At the GGA-PBE level, a Ge1 Si1 Ti2(100) slab in C2/m, No. 12 (8.9 Å thick film) shows a density of states within about 0.2 eV of the Fermi level of 0.725 states/eV per atom.